Calculated properties

When LiCuAg2Cl4 in I-42m is calculated with r²SCAN0, the calculated band gap is 3.62 eV. When a neutral oxygen-site vacancy (V_O) (site 2 of 3) in a sheet of copper germanate (CuGeO3) (30 atoms/cell) is calculated with HSE06 hybrid DFT (remark: not the ground state; doubtful), the electron affinity is 5.25 eV. When Ti2CuAl3 in R-3m is calculated with HSE06 hybrid DFT, the density of states within about 0.4 eV of the Fermi level is 0.612 states/eV per atom. When the (100) surface of BeAg2SnTe4 in I-42m (6.1 Å film) is calculated with PET-MAD-S 1.6 (machine-learned potential), the surface energy is 0.49 J/m2. When a neutral W vacancy in WMo3N2 in P-4m2 (24-atom cell) is calculated with DFT (PBEsol), the density of states within about 0.4 eV of the Fermi level is 0.557 states/eV per atom. We ran PET-OMAD-S (machine-learned potential) on Ir2Sn3 in C2/c and found that its volume is 21.3 Å³/atom. We ran DFT-LDA on a neutral silicon-site vacancy (V_Si) (next to 2 Ge, 3 Ti and 4 Zr) in ZrTiSiGe in Pm (32 atoms/cell) and found that its density of states within about 0.4 eV of the Fermi level is 0.550 states/eV per atom. We ran DFT-LDA on an ultrathin sheet of YGaI4 in C2/m (thickness of 2 layers) and found that its cleavage energy is 0.18 J/m2. When the (100) facet of Nb4CrN5 in I4/m (slab thickness = 3.4 Å) is calculated with DFT (PBEsol) (remark: doubtful), the net moment is 0.30 μB/atom. We ran DD-RSH-CAM on a neutral titanium self-interstitial (Ti_i) in BaTiAs2O8 in P-3 (36 atoms/cell) and found that its calculated widest gap near the Fermi level is 4.578 eV and its calculated gap between filled and empty levels is 4.578 eV. When an iridium dopant on a silicon site (Ir_Si) (site 1 of 2) in keatite (silicon dioxide) (1 of 12 replaced) is calculated with DFT (PBEsol) (remark: doubtful: the run may have ended in a false, metastable or unconverged electronic or spin state), the net spin moment of the cell is 1 μB and the largest spin moment on one atom is 0.460 μB. We ran DFT (PBEsol) on a (001) slab of zirconium(IV) sulfide (ZrS2) (thickness ≈ 13 Å) and found that its lattice constant a is 7.282 Å, its lattice constant b is 7.282 Å, its mean distance to the nearest neighbour is 2.494 Å and its height between the outermost atoms is 10.66 Å. We ran r²SCAN+D3(BJ) on a tellurium dopant on a selenium site (Te_Se) in germanium diselenide (GeSe2) in C2/m (1 of 24 replaced) and found that its lattice constant a is 11.12 Å, its lattice constant b is 6.153 Å, its lattice constant c is 6.253 Å, its mean distance from the doped site to its 2 nearest neighbours is 2.574 Å and its change in volume per atom is 1.105 %. We ran r2SCAN meta-GGA on the (11-20) facet of Cd2HgS3 in P3m1 (slab thickness = 8.3 Å) and found that its surface energy is 0.37 J/m2. We ran r2SCAN meta-GGA on palladium(II) selenide (PdSe) in P42/mmc and found that its density of states within about 0.4 eV of the Fermi level is 0.439 states/eV per atom. We ran DFT (PBEsol) on S substituting for Cl in Fr2ScAgCl6 in I4/mmm (1 in 18) and found that its net spin moment of the cell is 1 μB and its largest spin moment on one atom is 0.469 μB. We ran r2SCAN meta-GGA on Ta4VRe6Si in Amm2 and found that its volume is 15.4 Å³/atom. We ran r2SCAN meta-GGA on a gold dopant on a magnesium site (Au_Mg) (site 3 of 3) in Ba2Mg4Sn3Ge in C222 (1 of 12 replaced) and found that its density of states within about 0.4 eV of the Fermi level is 0.317 states/eV per atom. When a ruthenium dopant on a magnesium site (Ru_Mg) (4-fold site) in magnesium orthosilicate (Mg2SiO4) in Cmc21 (1 of 12 replaced) is calculated with PET-OMat-S (machine-learned potential), the substitution energy is 6.22 eV. We ran r²SCAN+SOC on Al substituting for Ir in CuNiIrS4 in Imma (1 in 4) and found that its density of states within about 0.4 eV of the Fermi level is 0.421 states/eV per atom. We ran rVV10 on a neutral platinum-on-antimony antisite (Pt_Sb) in LiMgPtSb in F-43m (32-atom simulation cell, with respect to the elemental phases) (remark: doubtful: it includes the strain energy of another functional's geometry) and found that its defect formation energy is -1.03 eV. When a neutral platinum-site vacancy (V_Pt) (site 1 of 2) in TaPt3Se8 in P-3m1 (36-atom simulation cell, with respect to the elemental phases) is calculated with rVV10, the defect formation energy is 3.01 eV. When a neutral Se vacancy (site 2 of 9) in Ta2Sn3SSe9 in P3m1 (45-atom cell, from the pure elements) is calculated with rev-vdW-DF2, the defect formation energy is 2.60 eV. We ran r²SCAN+D3(BJ)-ATM on the (11-20) facet of V4InAlC2 in P-6m2 (slab thickness = 7.3 Å) and found that its surface energy is 2.88 J/m2. We ran HSE06 hybrid DFT on Rb2ReBr6 in Fm-3m (remark: not the ground state) and found that its largest spin moment on one atom is 2.268 μB. We ran BLYP on Co3Si in I4/mmm and found that its density of states within about 0.2 eV of the Fermi level is 1.199 states/eV per atom, its mean Fermi velocity is 2.112 10⁵ m/s, its spin polarisation near the Fermi level is -33.37 % and its largest spin moment on one atom is 1.175 μB. When the (010) facet of Mn2Co3Al in Cmmm (slab thickness = 5.9 Å) is calculated with HSE06 hybrid DFT (remark: doubtful: it includes the strain energy of another functional's geometry), the surface energy is 1.63 J/m2. When the (110) facet of Ba2Au in Fd-3m (slab thickness = 11.6 Å) is calculated with r2SCAN meta-GGA, the density of states within about 0.2 eV of the Fermi level is 0.768 states/eV per atom. When Sr substituting for Cs in CsRb3K2As2 in P3m1 (1 in 4) is calculated with DFT (PBEsol), the substitution energy is -0.31 eV. When the (11-20) facet of Pb2SnSeTe2 in P3m1 (slab thickness = 11.1 Å) is calculated with HISS+SOC, the electron affinity is 4.09 eV. When Ta4PtNi in P4/mcc is calculated with PET-OMat-S (machine-learned potential), the shear modulus (Hill average) is 86.76 GPa, the Young's modulus (Hill average) is 229.9 GPa, the elastic constant C11 is 327.4 GPa, the elastic constant C12 is 183.4 GPa, the elastic constant C13 is 131.2 GPa and the elastic constant C33 is 425.8 GPa. We ran PBEsol+U on a sheet of PtS2 and found that its electron affinity is 4.57 eV.